Al2TeS4 (C2/m), on the lattice of Ga2TeS4 | RS-DDH+SOC | theoretical minimum direct band gap: 2.912 eV